Simulation summary

Crystal & Symmetry & Case & Functional & Remark & Result \\
\hline
amorphous multicomponent oxide with In, Ga and Zn cations in a mole ratio of 1:4:1 & - & In atom (bonded to 6 O at 2.05 to 2.40 Å), defect-free, melt-quenched sample 5 & HSE06 on r2SCAN geometries & such values missed their lab check, which had only other elements; a learned potential made the glass & ¹¹⁵In NQCC (C_Q) -300 MHz \\
reaction CHCCHC* → 2 CHC* on Ni/Si-terminated NiSi(010) (axes b < a < c) & - & - & rev-vdW-DF2 & this method missed its lab check; the surface itself rearranges & E$_{TS}$ − E$_{IS}$, with the adsorbed reactant as initial state 1.34 eV \\
ordered Hf$_{0.5}$Zr$_{0.5}$O$_{2}$ & Pc & hydrogen interstitial defect adjacent to an yttrium substitutional on zirconium, polar orthorhombic phase, Hf and Zr in alternate (001) planes, charge +1, spin 1/2, about C1 symmetry, nucleus: O with 2 Hf at 2.06 to 2.33 Å, 1 Zr at 2.20 Å and 1 O at 2.34 Å, 2.34 Å from the atom with the most spin & PBEsol on HSE06 geometries & a lower, rearranged state exists & isotropic ¹⁷O HFCC -26.0 MHz; ¹⁷O anisotropic hfi parameter (A∥ − a)/2 -49.6 MHz; e²qQ/h for ¹⁷O -4.62 MHz; N↑ − N↓ in the atom's Voronoi cell 0.323 electrons \\
an extra B atom in amorphous WSi2 & - & in one cell, at the highest saddle of the easiest endless path, with nearby atoms Si 1.96, W 2.08, W 2.13, W 2.18 Å away & r²SCAN & a learned potential made the glass & q$_{Bader}$(B) -1.07 e; B partial volume (approx.) 14.2 Å³; maximum host-atom displacement (Si atom) 0.47 Å \\
silicon nitride wet-etch step in which water, aided by NH$_{3}$, cleaves the Si-N bond of the model cluster SiH(OH)$_{2}$-NHSiH$_{3}$ in aqueous solution & - & with 3 extra explicit water molecules and 1 M etchant, via an associative route & LC-ωPBE-D3(BJ)/SMD//B3LYP-D4 & this method missed its lab check; ωB97M-V's Si-N barriers are far below those from measured etch rates & Gibbs free energy barrier at 25 °C (largest rise from the reactants or any preceding minimum) 53.7 kJ mol⁻¹; decadic logarithm of the Eyring–Polanyi rate per bond in s⁻¹ at 25 °C with etchant at 1 mol dm⁻³ 3.4 \\
clean wz-ZnO(10-10) surface & - & Br atom (bonded to 2 Zn of the surface) of reacted HBr (split into Br (on Zn) and H (on O)), coverage 0.75 × 10¹⁴ cm⁻² & PBEsol ΔSCF on r2SCAN+rVV10 geometries & not checked against measurements; other products may be lower & E$_{B}$(Br 3d5/2) − E$_{B}$(Br 3d5/2, Br bonded to H in HBr gas) -3.17 eV \\
TiB$_{2}$/o-Hf$_{0.5}$Zr$_{0.5}$O$_{2}$/TiB$_{2}$ stack in short circuit ((001)-oriented Pca2_1 film, Ti-terminated (0001) electrodes) & - & 8 cation layers thick, ordered alloy, AlB$_{2}$-type TiB$_{2}$ strained to match the film, abrupt interfaces, single domain, polarization relative to cubic fluorite & TASK on r2SCAN+rVV10 geometries & the same calculation in HSE06 missed its lab check; a band edge is near the Fermi level in r2SCAN+rVV10, so carriers may spill into the film; electrons in the film probably pin an interface's barrier & electron barrier height for polarization directed toward the interface 0.02 eV \\
Si$_{2}$Cl$_{6}$ on CO-covered, Si-terminated Mo$_{3}$Si(110) (CO coverage 3.0 nm⁻²) & - & supercell area of 1.35 nm² & r2SCAN+rVV10//rev-vdW-DF2 & the same calculation in rev-vdW-DF2 missed its lab check on clean surfaces & adsorption energy ΔE$_{ads}$ (exothermic negative) -0.71 eV \\
Ti2AlC & P63/mmc & Ge on C's site & r²SCAN & - & Ge Bader charge -1.46 e; magnetic moment on the Ge atom 0 μ_B; Ω$_{rel}$ 17.1 Å³; closest Ge-Ti contact 2.34 Å \\
reactant complex of the gas-phase ligand exchange TaCp(CO)4 + AlH3 → TaH(CO)4 + AlH2Cp & - & spin multiplicity 1 & PW6B95-D3(BJ)//ωB97X-D3(BJ) & not checked against measurements & relative enthalpy ΔH at 298 K (isolated reactants taken as zero) -41.1 kJ mol⁻¹ \\
Zn_5 cluster adsorbed on Ag(111) & - & prior to any reaction with the substrate & r2SCAN+rVV10 & this method missed its lab check & energy of the non-flat (heaped or upright) geometry referenced to the flat-lying geometry 0.17 eV \\
one additional Mg atom in an amorphous SiOₓ network with x = 1.75 & - & charge state 0, averaged over the lowest-energy site in each cell & DD-PBE0 on r2SCAN geometries & not checked against measurements; the glass is a bond-switching model & E$_{sol}$ (ref. free Mg atom) -0.39 eV \\